GdPt2Al (space group Pnma) by r2SCAN -> density 12.91 g/cm³, energy above competing phases 27 meV/atom, cohesive energy 5.94 eV/atom, states at Fermi level 0.44 per eV per atom
Ruddlesden-Popper Sr₃Fe₂O₆ (space group #139) by r²SCAN+U -> computed least direct gap 2.47 eV
Ag1 P1 Rb1 (space group #194) by r²SCAN+rVV10 -> volume 27.2 Å³ per atom
Cu1 F6 Sb1 (space group #148) by HSE06 -> computed least direct gap 0.79 eV
Ag2 Br6 Sn1 (space group #162) by r²SCAN+rVV10 -> volume 29.2 Å³ per atom
Al1 Sn1 Sr1 (space group #194) by r2SCAN -> net moment 0.00 μB per atom
Co1 F6 Fe1 (space group #148) by HSE06 -> energy of formation -2.47 eV per atom
Co1 H3 Nb1 (space group #63) by r2SCAN -> volume 7.1 Å³ per atom